crystal; space group; system; theory; remark; result
freestanding HfO2 membrane with (111) faces and 2 cation layers, derived from the monoclinic P21/c polymorph; -; with 4 × (O replaced by 2 F) on each face per 49 Å² cell; PBEsol on r2SCAN+rVV10 geometries; "not checked against measurements; it may have no barrier to the lower form; only metastable"; "surface energy (mean of both faces, relative to the crystal and free HF and H2O at 0 K) -0.6 J/m²; energy relative to the bulk monoclinic (P21/c) phase and free HF and H2O at 0 K -463.7 meV per cation; energy change from the bare film (per O replaced by 2 F, taking up HF and giving off H2O, negative if favorable) -1.503 eV; magnitude of the difference between its faces' vacuum levels 0.00 eV"
Ir; Fm-3m; freestanding (110) thin film (t = 0.27 nm), 2 atomic layers; PBEsol on rescaled r2SCAN geometries; not checked against measurements; "excess energy over the bulk crystal (0 K) 1.543 eV/atom; excess energy per nominal surface area (0 K) 2.38 J/m²"
Si0.25Ge0.75(001)-(2×1) with H background coverage around the reaction site; -; reaction Ge2H6(g) → GeH3* + GeH3* (dissociative adsorption) at the two atoms of one dimer (bare Si and bare Si), 2.51 nm² cell; RPBE//r2SCAN+rVV10; "r2SCAN+rVV10 missed its lab check on barriers; a lower path may exist; one random arrangement of the alloy; other bonds change too; the product isn't quite the equation's"; reverse barrier 1.25 eV
CuAu-I ordered InGaAs2; P-4m2; Cu on Ga's site, an ordered alloy, in its lowest form at each charge; DD-r2SCAN; not checked against measurements; "lowest principal value of the elastic dipole (positive if it expands the crystal) (charge -1, Fermi level at the valence band top) -3.6 eV; middle principal value of the elastic dipole (positive if it expands the crystal) (charge -1, Fermi level at the valence band top) -1.8 eV; highest principal value of the elastic dipole (positive if it expands the crystal) (charge -1, Fermi level at the valence band top) -1.8 eV"
bare Si(100), with buckled dimers (p(2×2)); -; reaction SiCl4 → SiCl3* + Cl* (dissociative adsorption), 1.18 nm² cell; transition-state theory on rev-vdW-DF2//r2SCAN+rVV10; r2SCAN+rVV10 missed its lab check on barriers; "log10 of the rate of crossing the barrier in s⁻¹ (from the gas at 1 Torr, per free site, 300 °C) 4.3; log10 of the rate of crossing the barrier in s⁻¹ (from the gas at 1 Torr, per free site, 400 °C) 3.9; log10 of the rate constant of crossing the barrier in s⁻¹ (from the adsorbed state, 100 °C) 10.8; log10 of the rate constant of crossing the barrier in s⁻¹ (from the adsorbed state, 200 °C) 11.1; log10 of the rate constant of crossing the barrier in s⁻¹ (from the adsorbed state, 300 °C) 11.3; log10 of the rate constant of crossing the barrier in s⁻¹ (from the adsorbed state, 400 °C) 11.5"
adsorbate-free Ru(0001); -; "N atom (in C10H24N3W; bonded to C and W, and to Ru of the surface; one of 2 alike) of reacted W(NtBu)2(NMe2)2 (split into C10H24N3W (on Ru) and C2H6N (on Ru)), coverage 0.63 per nm²"; r2SCAN ΔSCF on r2SCAN+rVV10 geometries; "its lab check passed, but had no case like this; other products may be lower"; core-level N 1s binding energy (from the Fermi level, calibrated to one measured line) 396.98 eV
clean copper (111) surface; -; full inhibitor layer of butyl(dimethylamino)dimethylsilane (bound by SiMe2(nBu)(NMe2) → SiC8H20N* + ½ H2), 1.48 nm² cell, 1.3 molecules per nm²; rev-vdW-DF2//r2SCAN+rVV10; r2SCAN+rVV10 missed its lab check on layers' densities and losses; "mean reaction energy per molecule -0.27 eV; reaction energy of putting back the most weakly held molecule -0.33 eV"
B-Nb2O5; C2/c; Hf on Nb's site, with the pure elements as reservoirs; r2SCAN with HSE06 band edges; not checked against measurements; "formation energy with Fermi level in mid gap -0.85 eV; most stable charge with Fermi level in mid gap -1 e"
Cu2O(100) slab with 5.6 bridge-bonded OH per nm² (native Cu oxide model); -; reaction O-H* + butanal → O-(butanal·H)*, 1.43 nm² cell, gas at 10 Pa; transition-state theory on r2SCAN+rVV10; "this method missed its lab check on sticking probabilities; the product can fall back, so it assumes a further step that takes 1 s"; "log10 of the net rate per site in s⁻¹, ignoring competing reactions (150 °C) -8.9; log10 of the net rate per site in s⁻¹, ignoring competing reactions (250 °C) -7.3; log10 of the net rate per site in s⁻¹, ignoring competing reactions (350 °C) -7.1; log10 of the net rate per site in s⁻¹, ignoring competing reactions (450 °C) -8.0"
polar orthorhombic (Pca21) Hf0.5Zr0.5O2 with Al on 3.12% of the cation sites and Ta on 3.12% of the cation sites; -; stress-free, one quasi-random Hf15Zr15AlTaO64 cell, single domain, axis 1 the long one and 3 along the polarization as counted from fluorite; r2SCAN meta-GGA; not checked against measurements; "elastic constant C44 87 GPa; elastic constant C55 81 GPa; elastic constant C66 121 GPa"
amorphous indium-gallium oxide (1:1 In:Ga); -; "In atom (neighbours O at 2.12, 2.12, 2.14 and 2.27 Å; H at 1.78 and 2.34 Å; nearest metal Ga at 3.07 Å; 1.78 Å from the defect) at an O vacancy holding two H (charge 0; as two H on metals; the missing O was bonded to 2 In and 1 Ga; nearest metals Ga at 1.9 Å, In at 2.1 Å, In at 2.2 Å, Ga at 3.6 Å and In at 3.7 Å)"; HSE06 ΔSCF on r2SCAN geometries; "not checked against measurements; a learned potential made the glass"; core-level In 3d binding-energy shift (relative to its element's mean in the defect-free film) -0.17 eV
amorphous InGaZnO4 (cooled at 270 K/ps); -; "Ga atom (bonded to 5 O; 3.43 Å from the defect) at an O vacancy holding two H (charge 0; as two H on metals; the missing O was bonded to 2 In and 2 Zn; nearest metals Zn at 1.8 Å, Zn at 2.0 Å, In at 2.2 Å, Ga at 3.4 Å and Ga at 3.5 Å)"; HSE06 on r2SCAN geometries; "such values missed their lab check; a learned potential made the glass; includes a lasting rearrangement of the glass"; quadrupole coupling C_Q of ⁷¹Ga 23.6 MHz